compound  symmetry  system  method  remark  result
Si₄O₅N₂ (amorphous)  -  reaction Si-N + HBr → Si-Br + H-N of one molecule with one Si-N bond, lowest located in a site search for this bond type  r2SCAN+rVV10  barely checked against measurements; a learned potential made the glass; probably about 0.2 eV too low, to judge by coupled cluster on molecules; the attacked bond doesn't fully break  TS energy (relative to the isolated molecule and bare glass) -0.22 eV
OH-terminated amorphous Al₂O₃ (7.2 OH nm⁻²)  -  surface Al atom (bonded to 5 O, and to O of the adsorbate; 2.0 Å below the adsorbate-free surface's top heavy atom) beside intact adsorbed Ti(OiPr)4, surface coverage 0.45 nm⁻²  r2SCAN ΔSCF on r2SCAN+rVV10 geometries  its lab check passed, but had no case like this; one small patch, and a learned potential made the glass; the surface is metastable, as it has a lower form; its calibration, in a metal, may not carry over; a bond of the surface opens  Al 2p3/2 core-level binding energy (CLBE, from the surface's pre-adsorption vacuum level, aligned to one measured peak) 79.81 eV
OH-terminated α-cristobalite SiO₂(101) with 4.9 single Si-OH groups per nm²  -  band of the O-H stretch of hydrogen-bonded OH bonded to Si (one mode per cell) at the reacting site before the step Hf-O-H* + Zr(NMe2)4 → Hf-O-Zr(NMe2)3* + HNMe2 (earlier: HfCl4 binds at O-H and loses Cl as HCl, then H2O replaces the grafted group's Cl with OH, releasing HCl (three times)), 1.6 nm² surface cell  r2SCAN+rVV10  such values missed their lab check in r2SCAN+rVV10  harmonic vibrational wavenumber ν̃ 3357 cm-1; harmonic band position after H → D exchange 2453 cm-1
gallium phosphide (GaP)  -  interstitial gallium, total spin moment of 1 μB in the +2 charge state and 0 μB in the +1 charge state, with a metastable structure in the +1 charge state  DFT-HSE06  such values missed their lab check  relaxation energy in charge state +2, from the equilibrium geometry of charge state +1 0.12 eV; Huang–Rhys factor on the q = +2 potential energy surface, starting from the q = +1 structure 3.5; ħΩ (charge +2, +2/+1 configuration coordinate) 33 meV; relaxation energy in charge state +1, from the equilibrium geometry of charge state +2 0.11 eV; Huang–Rhys factor on the q = +1 potential energy surface, starting from the q = +2 structure 3.3; ħΩ (charge +1, +2/+1 configuration coordinate) 33 meV
amorphous GaZnO_x (Ga/Zn = 5/1)  -  Ga atom (bonded to 4 O at 1.80 to 1.89 Å) (the 2nd highest in coupling of 3 such), melt-quench model no. 5, without defects  r2SCAN with semicore states  such values missed their lab check; a learned potential made the glass; the sign means little, as η is near 1  ⁷¹Ga quadrupole coupling constant (C_Q) -19.3 MHz
rearranged form of amorphous HfO2 with F  -  recoil ejection of HfF4 from the surface, kick along the outward normal to the group HfF4 as a whole with ligands that it shared with its neighbours, which has 2 Hf-O and 3 F-Hf bonds to the surface and whose Hf lies 1.90 Å below the highest atom, 1.19 nm² cell at 0 K, one trajectory after a recoil of 11.81 eV  r2SCAN molecular dynamics  may be off, as the trajectory didn't conserve energy well; a learned potential made the glass  out-of-plane translational kinetic energy of the HfF₄ group at time 20.04 fs 9.04 eV; out-of-plane translational kinetic energy of the HfF₄ group at time 38.04 fs 6.27 eV; out-of-plane translational kinetic energy of the HfF₄ group at time 65.04 fs 3.71 eV; out-of-plane translational kinetic energy of the HfF₄ group at time 100.95 fs 1.83 eV; out-of-plane translational kinetic energy of the HfF₄ group at time 150.57 fs 0.95 eV; out-of-plane translational kinetic energy of the HfF₄ group at time 220.09 fs 0.52 eV
gaseous Nb(NtBu)(OH)  -  name: (tert-butylimido)(hydroxo)niobium  CCSD(T)//ωB97X-D3(BJ)  not checked against measurements; a ground state's spin is unsure; spin-contaminated  EA (vertical) 0.82 eV
molybdenum disilicide (MoSi₂)  I4/mmm  iron incorporated on the molybdenum sublattice  DFT-r2SCAN  not checked against measurements; may not be converged with the cell's size  solution energy of Fe relative to bulk Fe and bulk Mo 1.74 eV